{"formula": "BaCa3H4N4", "sg": "I4mm", "xc": "PBEsol+D3", "electron effective mass [electron masses]": 0.31}
{"formula": "rhombohedral Sr4As2BrI", "sg": "R-3m", "xc": "LDA", "electron effective mass [electron masses]": 0.37}